First-principles data

Calculations on Na2SiO3 (space group C2/m) with r2SCAN yield an enthalpy of formation of -2.31 eV atom⁻¹. Measurements on Na2SiO3 (Cmc21) find a formation enthalpy of -1563.1 kJ/mol (298 K).